Computed values

ordered SrAlSn0.5Si0.5 (Pmm2, orthorhombic) by r2SCAN -> net magnetization 0.00 Bohr magnetons per atom
Ba7HgTe6 (C2/m, monoclinic) by PBE -> net magnetization 0.10 Bohr magnetons per atom
SrHg2 (P6/mmm, hexagonal) by r²SCAN+rVV10 -> net magnetization 0.00 Bohr magnetons per atom
InSbSe3 (R3m, rhombohedral) by r2SCAN -> net magnetization 0.00 Bohr magnetons per atom